DFT results

## fluorine-passivated β-Ga$_{2}$O$_{3}$(010) with 11.6 fluorine atoms per nm², ligand transfer F* + Hhfac → hfac* + HF, which hands hfac to a top Ga atom (originally bonded to 3 F and 2 O), 1.37 nm² surface cell
r²SCAN+rVV10 results
remark: the surface is metastable, as it has a lower form
length of the new O-Ga bond in the product: 1.92 Å